With TM, we obtain for MgRhCu2 (space group P4/mmm) a calculated energy gap of 0.0 eV.
Calculations on Sb2Se3S (space group Cm) with MS1 yield a calculated energy gap of 1.1 eV.
With N12, we obtain for TiSi4TaC6 (space group P3m1) (+1.2% biaxial strain in the (10-10) plane) a V/N of 11 Å3/atom.
With BLYP, we obtain for trigonal lanthanum yttrium gallium germanide LaYGa₂Ge₂ (space group P3̄m1) (remark: doubtful: the cell's symmetry or starting geometry may have kept it from a lower structure) a DOS near EF (about ±0.2 eV) of 0.315 states/eV per atom.
With rev-vdW-DF2, we obtain for AlBN2 (space group Pc) a V/N of 9 Å3/atom.
With DFT (PBEsol), we obtain for rhombohedral cesium sodium cadmium phosphide Cs₂Na₂CdP₂ (space group R3̄m) a lowest ω_opt(Γ) (< 0 if imaginary) of 38.19 cm-1.
With MACE-MPA-0 (machine-learned potential), we obtain for Ba3La2Y2O9 (space group R3) a bulk elastic modulus of 92 GPa.
Calculations on trigonal strontium ruthenium oxide SrRu₂O₆ (space group P3̄1m) (biaxially strained by -4.5% in the (0001) plane) with HSE06 hybrid DFT yield a V/N of 13 Å3/atom.
With PET-OMat-S (machine-learned potential), we obtain for hexagonal tantalum palladium germanide TaPdGe (space group P6̄m2) a bulk elastic modulus of 181 GPa.
Calculations on rhombohedral Ca-Co-Au compound Ca₂Co₃Au (space group R3̄m) (biaxially strained by +1% in the (101̄0) plane) with HSE06 hybrid DFT yield a V/N of 19 Å3/atom.
With r2SCAN meta-GGA, we obtain for CuFeSb (space group P4/nmm) (remark: doubtful: two programs disagree under PBEsol) a DOS near EF (about ±0.2 eV) of 0.380 states/eV per atom.
Calculations on cubic platinum nitride PtN₂ (space group Pa3̄) with MS-PBEl yield a V/N of 9 Å3/atom.